First-principles data

formula; space group; theory; nearest neighbours (Ru–C) [Å]; nearest neighbours (Ru–P) [Å]; nearest neighbours (Pu–C) [Å]
Pu2Ru2CP2; C2/m; DFT-r2SCAN; 1.89; 2.32; 2.68